HSE06 hybrid DFT gives Al on La's site next to a vacancy of O in hexagonal La2O3 in P-3m1 (charge +1, spin 1/2, on the O site with 6 La at a mean 2.73 Å, about Cs symmetry, nucleus: La with 7 O at 2.35 to 2.77 Å, 3.82 Å from the atom with the most spin, mean of 2 alike) (remark: the isotropic part lacks core polarization) a ¹³⁹La isotropic hyperfine coupling constant of 14.3 MHz and an axial component T of the ¹³⁹La A-tensor (A∥ = a$_{iso}$ + 2T) of 0.20 MHz.